clean Cu(111), AlCl3 adsorbed on a full inhibitor layer of aniline (bound by aniline → C6H6N* + ½ H2; 5.4 per nm²), less one molecule per cell,, 1.48 nm² supercell
functional: r²SCAN+rVV10
remark: it binds more strongly between the inhibitors
shortest distance from the molecule's Al to an inhibitor's C: 2.20 Å
height of the precursor's Al above the undisturbed layer's top heavy atom: 1.6 Å
net Bader charge of the adsorbed molecule: -0.05 e